{"formula": "La2NiSn4", "sg": "Amm2", "case": "(010) surface, 11.3 Å film", "xc": "MACE-MPA-0 (machine-learned potential)", "γ_surf [J m⁻²]": 0.9}
{"formula": "CsTbS2", "sg": "R-3m", "case": "(11-20) surface, 6.1 Å film", "xc": "SevenNet-l3i5 (machine-learned potential)", "γ_surf [J m⁻²]": 0.6}
{"formula": "TiSiO4", "sg": "Cmmm", "case": "(010) surface, 6.3 Å film", "xc": "DFT-r2SCAN", "γ_surf [J m⁻²]": 1.0}
{"formula": "tetragonal SrNi2Ge2 (strontium nickel germanide)", "sg": "I4/mmm, no. 139", "case": "(101) facet, 15.3 Å thick film", "xc": "rVV10", "remark": "doubtful: it includes the strain energy of another functional's geometry", "γ_surf [J m⁻²]": 1.1}
{"formula": "rhombohedral CdSnAsSb", "sg": "R3m, no. 160", "case": "(11-20) facet, 4.4 Å thick film", "xc": "r²SCAN+SOC", "remark": "doubtful: it includes the strain energy of another functional's geometry", "γ_surf [J m⁻²]": 0.4}
{"formula": "cubic UCo intermetallic", "sg": "I213, no. 199", "case": "(110) facet, 13.2 Å thick film", "xc": "MACE-MPA-0 (machine-learned potential)", "γ_surf [J m⁻²]": 2.1}
{"formula": "orthorhombic Mg5Rh6Si (magnesium rhodium silicide)", "sg": "Cmmm, no. 65", "case": "(010) facet, 6.4 Å thick film", "xc": "SevenNet-0 (machine-learned potential)", "γ_surf [J m⁻²]": 1.7}
{"formula": "trigonal Al2C (aluminum carbide)", "sg": "P-3m1, no. 164", "case": "(11-20) facet, 4.6 Å thick film", "xc": "DFT-r2SCAN", "γ_surf [J m⁻²]": 2.1}